Calculated properties

| Formula | Case | Functional | Remark | Highest temperature of the ALD window, scanned from 50 to 400 °C [°C] |
|---|---|---|---|---|
| platinum thermal ALD on Pt(111), precursor Pt(CH$_2$CHCH$_2$)$_2$, second reactant O$_2$, third reactant NH$_3$ | doses: 10 Pa for 2 s then 100 Pa for 10 s then 100 Pa for 10 s, with 5 s purges | a mean-field microkinetic model on r²SCAN+rVV10//rev-vdW-DF2 (worse than guessing on published processes) | this model missed its lab check; the precursor already loosens a ligand as it lands; the model has no sink for the precursor's carbon, so any that stays limits growth; no sign that the precursor is stable; near this end, growth that counts as self-limited may still rise with the dose | 400 |